Simulation summary

r²SCAN+rVV10 with HSE06 band edges predicts that Fm-3m Au(111) on Fm-3m SrS(100) (remark: this method failed a lab check: a barrier's change between two metals on one substrate) has an electron barrier of 1.39 eV and a hole barrier of 2.02 eV.
r²SCAN+rVV10 with HSE06 band edges predicts that Pnma NdScO3(101) on Pnma CsPbBr3(010) (remark: 4f levels left out) has a valence offset (film less substrate) of -2.44 eV and a conduction offset (film less substrate) of 2.02 eV.
r²SCAN+rVV10 with HSE06 band edges predicts that gadolinium niobate (010)/rhombohedral gallium oxide (011̄2) (remark: 4f levels left out) has a valence offset (film less substrate) of -0.615 eV and a conduction offset (film less substrate) of -0.0621 eV.
r²SCAN+rVV10 gives cobalt disilicide (111) grown on molybdenum diphosphide (010) a work of separation of 2.06 J/m², a shortest distance across of 2.15 Å and a contact potential of 0.302 eV.
r2SCAN meta-GGA gives weberite-type calcium pyroantimonate a density of 5.17 g/cm³, an energy above competing phases of -81 meV/atom and a cohesive energy of 5.01 eV/atom.
HSE06+SOC gives the gallium antimonide/Al₀.₉₃₇₅In₀.₀₆₂₅As interface, coherently strained to (110)-oriented In₀.₅₃₅Al₀.₄₆₅As an electron barrier from the first layer into the second of 0.0823 eV, a hole barrier from the first layer into the second of 1.31 eV, a calculated first layer's gap of 0.400 eV and a calculated second layer's gap of 1.79 eV.
r²SCAN+rVV10 predicts that lithium hydride (100) grown on K₂MgH₄(001) has a work of separation of 0.313 J/m², a shortest distance across of 2.09 Å and an interface dipole of 1.40 eV.
r2SCAN meta-GGA predicts that Cr₄GeMn₃S₅Se₃Zn₂ (P31m) has a net moment of 1.61 μB/atom.
r²SCAN+rVV10 gives titanium dioxide (101) (P4₂/mnm) grown on cadmium cyanamide (011̄2), coincidence cell 2 a work of separation of 0.796 J/m², a shortest distance across of 2.15 Å and an interface dipole of 0.887 eV.
r²SCAN+rVV10 with HSE06 band edges gives aluminum nitride (112̄0) with a niobium gallium carbide (0001) overlayer, coincidence cell 3 (remark: this method failed a lab check: a barrier's change between two metals on one substrate) an electron barrier of 2.30 eV and a hole barrier of 3.35 eV.
r²SCAN+rVV10 predicts that sodium fluoride (100) grown on strontium titanate (100) has a work of separation of 0.680 J/m², a shortest distance across of 2.12 Å and an interface dipole of -1.24 eV.
r²SCAN+rVV10 with HSE06 band edges predicts that potassium bromide (110)/tin selenide (100) (Pnma), coincidence cell 2 has a valence offset (film less substrate) of -2.22 eV and a conduction offset (film less substrate) of 2.32 eV.